DFT results

formula & space group & case & theory & c-axis κ_lat at 300 K from first-principles Boltzmann transport (r²SCAN) [W/m·K] \\
\hline
monoclinic AlGaS3 & Cm & temperature: 300 & r²SCAN+rVV10 & 9.09 \\
rhombohedral Al3KP4Sn & R3m & temperature: 300 & r²SCAN+rVV10 & 2.10 \\
monoclinic S5Sn2Tl2 & C2/c & temperature: 300 & r²SCAN+rVV10 & 0.87 \\
delafossite CuO2Y & R-3m & temperature: 300 & DFT-r2SCAN & 23.53 \\